Calculated properties

Task: estimate the r2SCAN+rVV10 result for amorphous Ge35As5Se60 (remark: a learned potential made the glass; this method failed its lab check; its conductivities tend to be low).
Answer: Allen-Feldman thermal conductivity (100 K) 0.143 W/(m K), Allen-Feldman thermal conductivity (150 K) 0.154 W/(m K), Allen-Feldman thermal conductivity (200 K) 0.159 W/(m K), Allen-Feldman thermal conductivity (250 K) 0.162 W/(m K), Allen-Feldman thermal conductivity (400 K) 0.165 W/(m K) and Allen-Feldman thermal conductivity (500 K) 0.165 W/(m K)

Q: What does r2SCAN+rVV10 give for Ti0.83Pb0.17O1.83 glass (remark: a learned potential made the glass; this method failed its lab check; its conductivities tend to be low)?
A: The Allen-Feldman thermal conductivity (600 K) is 1.14 W/(m K).

Task: estimate the r2SCAN+rVV10 result for C glass (mass density 3.079 g cm⁻³) (remark: a learned potential made the glass; this method failed its lab check; its conductivities tend to be low).
Answer: Allen-Feldman thermal conductivity (600 K) 3.62 W/(m K)

Q: What does r2SCAN+rVV10 give for amorphous As11Ge11Se62Te16 (remark: a learned potential made the glass; this method failed its lab check; its conductivities tend to be low)?
A: The Allen-Feldman thermal conductivity (600 K) is 0.138 W/(m K).

Task: estimate the r2SCAN+rVV10 result for Si0.55Ca0.2Zr0.17B0.08O1.76 glass (remark: a learned potential made the glass; this method failed its lab check; its conductivities tend to be low).
Answer: Allen-Feldman thermal conductivity (100 K) 0.407 W/(m K), Allen-Feldman thermal conductivity (150 K) 0.542 W/(m K), Allen-Feldman thermal conductivity (200 K) 0.631 W/(m K), Allen-Feldman thermal conductivity (250 K) 0.693 W/(m K), Allen-Feldman thermal conductivity (400 K) 0.802 W/(m K) and Allen-Feldman thermal conductivity (500 K) 0.842 W/(m K)

Task: estimate the r2SCAN+rVV10 result for SiBNH glass (atomic ratio Si:B:N:H = 10:20:30:40, mass density 2.261 g cm⁻³) (remark: a learned potential made the glass; this method failed its lab check; its conductivities tend to be low).
Answer: Allen-Feldman thermal conductivity (600 K) 1.32 W/(m K)

Q: What does r2SCAN+rVV10 give for SiAlOxNy glass (Si:Al = 84:16, O:N = 41:59) (remark: a learned potential made the glass; this method failed its lab check; its conductivities tend to be low)?
A: The Allen-Feldman thermal conductivity (100 K) is 0.478 W/(m K), the Allen-Feldman thermal conductivity (150 K) is 0.764 W/(m K), the Allen-Feldman thermal conductivity (200 K) is 0.983 W/(m K), the Allen-Feldman thermal conductivity (250 K) is 1.15 W/(m K), the Allen-Feldman thermal conductivity (400 K) is 1.44 W/(m K) and the Allen-Feldman thermal conductivity (500 K) is 1.54 W/(m K).

Q: What does r2SCAN+rVV10 give for Al0.73Ta0.27O1.77 glass (remark: a learned potential made the glass; this method failed its lab check; its conductivities tend to be low)?
A: The Allen-Feldman thermal conductivity (600 K) is 1.23 W/(m K).

Q: What does r2SCAN+rVV10 give for Si-H glass (42 at.% H, balance Si, mass density 1.881 g cm⁻³) (remark: a learned potential made the glass; this method failed its lab check; its conductivities tend to be low)?
A: The Allen-Feldman thermal conductivity (100 K) is 0.291 W/(m K), the Allen-Feldman thermal conductivity (150 K) is 0.367 W/(m K), the Allen-Feldman thermal conductivity (200 K) is 0.415 W/(m K), the Allen-Feldman thermal conductivity (250 K) is 0.448 W/(m K), the Allen-Feldman thermal conductivity (400 K) is 0.498 W/(m K) and the Allen-Feldman thermal conductivity (500 K) is 0.512 W/(m K).

Q: What does r2SCAN+rVV10 give for SiYOxNy glass (Si:Y = 71:29, O:N = 61:39) (remark: a learned potential made the glass; this method failed its lab check; its conductivities tend to be low)?
A: The Allen-Feldman thermal conductivity (100 K) is 0.384 W/(m K), the Allen-Feldman thermal conductivity (150 K) is 0.549 W/(m K), the Allen-Feldman thermal conductivity (200 K) is 0.671 W/(m K), the Allen-Feldman thermal conductivity (250 K) is 0.761 W/(m K), the Allen-Feldman thermal conductivity (400 K) is 0.921 W/(m K) and the Allen-Feldman thermal conductivity (500 K) is 0.978 W/(m K).

Q: What does r2SCAN+rVV10 give for amorphous Zr60Y40 oxide (remark: a learned potential made the glass; this method failed its lab check; its conductivities tend to be low)?
A: The Allen-Feldman thermal conductivity (600 K) is 1.13 W/(m K).

Task: estimate the r2SCAN+rVV10 result for amorphous Al53La38Zr9 oxide (remark: a learned potential made the glass; this method failed its lab check; its conductivities tend to be low).
Answer: Allen-Feldman thermal conductivity (600 K) 0.982 W/(m K)

Task: estimate the r2SCAN+rVV10 result for amorphous Ta84La16 oxide (remark: a learned potential made the glass; this method failed its lab check; its conductivities tend to be low).
Answer: Allen-Feldman thermal conductivity (600 K) 0.759 W/(m K)

Q: What does r2SCAN+rVV10 give for amorphous Ge28Se49Te23 (remark: a learned potential made the glass; this method failed its lab check; its conductivities tend to be low)?
A: The Allen-Feldman thermal conductivity (100 K) is 0.122 W/(m K), the Allen-Feldman thermal conductivity (150 K) is 0.129 W/(m K), the Allen-Feldman thermal conductivity (200 K) is 0.132 W/(m K), the Allen-Feldman thermal conductivity (250 K) is 0.134 W/(m K), the Allen-Feldman thermal conductivity (400 K) is 0.136 W/(m K) and the Allen-Feldman thermal conductivity (500 K) is 0.136 W/(m K).

Q: What does r2SCAN+rVV10 give for Zr0.61Hf0.39Ox glass (remark: a learned potential made the glass; this method failed its lab check; its conductivities tend to be low)?
A: The Allen-Feldman thermal conductivity (100 K) is 0.444 W/(m K), the Allen-Feldman thermal conductivity (150 K) is 0.631 W/(m K), the Allen-Feldman thermal conductivity (200 K) is 0.768 W/(m K), the Allen-Feldman thermal conductivity (250 K) is 0.865 W/(m K), the Allen-Feldman thermal conductivity (400 K) is 1.02 W/(m K) and the Allen-Feldman thermal conductivity (500 K) is 1.06 W/(m K).

Task: estimate the r2SCAN+rVV10 result for amorphous C64H36 at 2.627 g/cm³ (remark: a learned potential made the glass; the glass is under strong stress; this method failed its lab check; its conductivities tend to be low).
Answer: Allen-Feldman thermal conductivity (100 K) 0.411 W/(m K), Allen-Feldman thermal conductivity (150 K) 0.757 W/(m K), Allen-Feldman thermal conductivity (200 K) 1.09 W/(m K), Allen-Feldman thermal conductivity (250 K) 1.40 W/(m K), Allen-Feldman thermal conductivity (400 K) 2.07 W/(m K) and Allen-Feldman thermal conductivity (500 K) 2.36 W/(m K)